Co at the Σ3 (112) symmetric tilt boundary with a [1-10] tilt axis in fcc copper, replacing Cu, 3.19 solute atoms per nm² by LDA + Landauer transport (remark: the same calculation in r2SCAN missed its lab check on pure metals' clean boundaries; the solute hardly binds there; the solute's site lies off the boundary plane; the functionals differ widely on the added resistance; what a magnetic solute adds depends strongly on the functional; may not be converged) → spin-up specific resistance 0.266 fΩ m², spin-down resistance-area product 1.39 fΩ m²
CaMgSi2O6 in the amorphous state, one He atom, min.-energy site, 1 cell, d(center–nearest atom) = 2.9 Å in pristine glass, min. contact d(He···O) = 2.91 Å by PBE0-D3(BJ) on r2SCAN+rVV10 geometries (remark: not checked against measurements; a learned potential made the glass) → E_sol (vs. free gas, < 0 if bound) -0.06 eV
argutite (GeO2), Au(Ge), charge 0, spin 1/2, about C2h symmetry, nucleus: O with 2 Ge at 1.86 Å and 1 Au at 1.98 Å, 1.98 Å from the atom with the most spin, mean of 2 alike by PBEsol on HSE06 geometries → isotropic hyperfine interaction with the oxygen-17 nucleus -51.7 MHz, ¹⁷O anisotropic hfi parameter (A∥ − a)/2 -7.85 MHz, e²qQ/h for ¹⁷O 9.48 MHz, integrated spin magnetization in the atom's Voronoi volume 0.049 electrons
initially bare Si(111), with adatoms and rest atoms (2×2), after adsorbing 5.2 I per nm², removal of one surface atom as SiI4(g), 1.53 nm² cell by rev-vdW-DF2//r2SCAN+rVV10 (remark: not checked against measurements; a rebuilt layer, which a real surface needn't reach; an upper bound) → ΔE_rem (minimum over sites found, any ligands supplied by the surface) 6.68 eV
clean C54-TiSi2(001), C atom (in C9H24N3Ti; bonded to 3 H and N; C-N 1.47 Å; one of 2 alike) of reacted Ti(NEtMe)4 (split into C9H24N3Ti (on Si and Ti) and C3H8N (on Ti)), adsorbate coverage of 0.64 per nm² by RPBE ΔSCF on r2SCAN+rVV10 geometries (remark: its lab check passed, but had no case like this; the thin slab distorts; the surface is metastable, as it has a lower form; other products may be lower) → binding energy of the C 1s photoemission line (zero at the Fermi level, calibrated using one measured line) 285.40 eV
reaction CH4* → CH3* + H* on Si-terminated tetragonal MoSi2(112) precovered with 6.5 CH3 per nm², lateral cell area: 1.24 nm² by harmonic transition-state theory on RPBE//rev-vdW-DF2 (remark: the surface itself rearranges; the layer has a lower arrangement that the search missed; may include a further rebuilding of the surface; the reactant is unbound in this method, so this means little) → log10 of the forward rate coefficient in s⁻¹ at 200 °C -15.3, log10 of the forward rate coefficient in s⁻¹ at 300 °C -10.8, log10 of the forward rate coefficient in s⁻¹ at 400 °C -7.7
amorphous In-Ga-Zn-O (In:Ga:Zn = 10:1:1), 12 O atoms (those within 4 Å of the defect) at interstitial H (charge -1; as H on metal; nearest metals In at 1.8 Å, Ga at 2.3 Å, In at 2.9 Å, In at 2.9 Å and In at 3.7 Å) by r²SCAN (remark: not checked against measurements; a learned potential made the glass; usually not the lowest form at this charge; without the cell's charged background, about 0.2 eV higher per unit of positive charge) → average initial-state O 1s BE shift vs. the same atoms in the defect-free cell -0.18 eV
non-crystalline In-Zn oxide of metal composition In:Zn = 1:2, Zn atom (bonded to 3 O and 1 H; to 4 O without the defect; 1.65 Å from the defect) at an O vacancy holding one H (charge +1; as H on metal; the missing O was bonded to 3 Zn; nearest metals Zn at 1.7 Å, Zn at 1.8 Å, Zn at 2.7 Å, Zn at 2.9 Å and Zn at 3.2 Å) by r²SCAN (remark: such values missed their lab check; a learned potential made the glass) → ⁶⁷Zn quadrupole coupling constant (C_Q) 10.6 MHz, asymmetry parameter of the nuclear quadrupole interaction 0.50
HfN (Fm-3m), (111) facet, relaxed 1×1 slab with N and Hf terminations, thickness 15.7 Å, interlayer spacing at the cut 1.31 Å, outermost N of the N-terminated surface by r²SCAN (remark: r2SCAN probably overstates the clean faces' magnetism) → outward displacement from the ideal bulk position -0.28 Å, lateral displacement relative to the bulk-terminated position 0.00 Å, Bader effective charge Q -1.56 e, minimum N-Hf distance 2.002 Å, site-resolved magnetic moment 0.00 μB
TiO2 in the amorphous state, reaction Ti-O + H2S → Ti-SH + H-O of one molecule with one Ti-O bond, for one 1.88 Å Ti–O bond chosen for its low-energy transition state, attacked Ti coordinated by 6 O, leaving O by 3 Ti, Ti–O–Ti angles 94° and 131° to that bond by PBE0-D3(BJ) on r2SCAN+rVV10 geometries (remark: a learned potential made the glass; the attacked bond doesn't fully break; a higher saddle may lie on the way) → calculated Γ-point band gap of the cell at the transition state 4.04 eV
an O vacancy with added N near the interface of amorphous Al2O3 on amorphous InGaZnO4, 2.0 Å into the amorphous Al2O3 from interface 2 by HISS (remark: one site in one model; a metastable level in HSE06; the same calculation in HSE06 missed its lab check) → Fermi level above the amorphous InGaZnO4 VBM at which charge states +3 and +2 have equal formation energy 1.02 eV, Fermi level above the amorphous InGaZnO4 VBM at which charge states +2 and +1 have equal formation energy 1.88 eV
the reaction Ru(Me-amd)2(CO)2* → Ru(Me-amd)(CO)2* + Me-amd* on Ru(0001) precovered with 15.7 Zn per nm², 1.59 nm² cell, Me-amd: N,N'-dimethylacetamidinate by r2SCAN+rVV10//rev-vdW-DF2 (remark: the same calculation in rev-vdW-DF2 missed its lab check on clean surfaces' barriers; DFT didn't follow the whole path) → intrinsic activation energy of the surface step, from the adsorbed reactant 0.33 eV, transition-state energy referenced to the vapour-phase reactant -0.44 eV
the product complex of the gas-phase ligand exchange V(N(CH3)2)4 + AlCl3 → V(N(CH3)2)3Cl + Al(N(CH3)2)Cl2, doublet by PBE0-D3(BJ)//ωB97X-D3(BJ) (remark: not checked against measurements) → H_rel (298 K, separated reactants as zero) -179.9 kJ mol⁻¹
ordered In0.25Al0.75As (P-43m), Hf(In), chemically ordered alloy by DD-RSH-CAM → shortest Hf–As bond length, q = +1 2.59 Å, distance of the Hf atom from the lattice site, charge +1 0.02 Å
inward transport of phosphorus atoms at the (110)-oriented molybdenum surface, phosphorus coverage 1.8 nm⁻², from the most favorable site on the surface to the most favorable one at most 2.15 Å beneath it by BEEF-vdW + harmonic transition-state theory on rescaled rev-vdW-DF2 geometries and vibrations (remark: not checked against measurements; the saddle leads to a state with a displaced host atom) → base-10 logarithm of the rate constant in s⁻¹ at 200 °C -55.2, base-10 logarithm of the rate constant in s⁻¹ at 300 °C -43.4, base-10 logarithm of the rate constant in s⁻¹ at 400 °C -35.0
α-cristobalite SiO2(101) with 4.9 OCH3 per nm², etch step (*O)3Si(OCH3) + HCl(g) → (*O)3SiCl + CH3OH(g) (HCl replacing OCH3), 1.63 nm² cell by HSE06-D3(BJ)//r2SCAN+rVV10 → calculated pre-reaction bandgap of the thin slab with surface states 6.95 eV, HOMO level of the slab before the etch step (E_vac = 0) -7.59 eV, pre-reaction lowest unoccupied energy level of the slab with respect to vacuum -0.64 eV, calculated HOMO–LUMO gap of the thin slab at the transition state, including surface states 6.45 eV, calculated band gap Eg of the thin slab after reaction (surface states included, any gas-phase product removed) 7.10 eV, position of the slab's highest occupied electronic level after the step and loss of any gaseous product (vacuum level set to zero) -7.72 eV